Calculations on EuMgSi (Pnma, orthorhombic) with r2SCAN (remark: metallic, and in good metals electrons carry most of the heat) yield a bulk over shear modulus of 1.36, a longitudinal sound speed of 4.56 km/s, a transverse sound speed of 2.78 km/s, a mean sound speed of 3.07 km/s, a Debye temperature of 318 K and a minimum lattice thermal conductivity of 0.68 W/(m K).
With r2SCAN, we obtain for La8IrIn2 (C2/m) (remark: metallic, and in good metals electrons carry most of the heat) a bulk over shear modulus of 2.95, a longitudinal sound speed of 2.92 km/s, a transverse sound speed of 1.41 km/s, a mean sound speed of 1.59 km/s, a Debye temperature of 149 K and a minimum lattice thermal conductivity of 0.32 W/(m K).
Calculations on ZnIn2SnF6 (R-3) with r2SCAN yield a bulk over shear modulus of 3.09, a longitudinal sound speed of 3.53 km/s, a transverse sound speed of 1.68 km/s, a mean sound speed of 1.89 km/s, a Debye temperature of 223 K and a minimum lattice thermal conductivity of 0.60 W/(m K).
Calculations on Ca$_{2}$LuRuO$_{6}$ (P2$_{1}$/c, monoclinic) with r2SCAN yield a bulk over shear modulus of 1.92, a longitudinal sound speed of 6.69 km/s, a transverse sound speed of 3.71 km/s, a mean sound speed of 4.13 km/s, a Debye temperature of 531 K and a minimum lattice thermal conductivity of 1.5 W/(m K).
Calculations on orthorhombic DyIr2B2 (Fddd) with r2SCAN (remark: metallic, and in good metals electrons carry most of the heat) yield a bulk over shear modulus of 4.05, a longitudinal sound speed of 4.65 km/s, a transverse sound speed of 2.00 km/s, a mean sound speed of 2.26 km/s, a Debye temperature of 276 K and a minimum lattice thermal conductivity of 0.81 W/(m K).
With r2SCAN, we obtain for AgCu$_{2}$F$_{6}$ (C2/m, monoclinic) a bulk over shear modulus of 3.80, a longitudinal sound speed of 4.29 km/s, a transverse sound speed of 1.89 km/s, a mean sound speed of 2.14 km/s, a Debye temperature of 272 K and a minimum lattice thermal conductivity of 0.82 W/(m K).
With r2SCAN, we obtain for Fe7B3 (P63mc) (remark: metallic, and in good metals electrons carry most of the heat) a bulk over shear modulus of 2.22, a longitudinal sound speed of 6.82 km/s, a transverse sound speed of 3.62 km/s, a mean sound speed of 4.04 km/s, a Debye temperature of 567 K and a minimum lattice thermal conductivity of 1.7 W/(m K).
With r2SCAN, we obtain for Na$_{2}$CdSn (P6$_{3}$/mmc, hexagonal) (remark: metallic, and in good metals electrons carry most of the heat) a bulk over shear modulus of 1.32, a longitudinal sound speed of 3.59 km/s, a transverse sound speed of 2.20 km/s, a mean sound speed of 2.43 km/s, a Debye temperature of 241 K and a minimum lattice thermal conductivity of 0.49 W/(m K).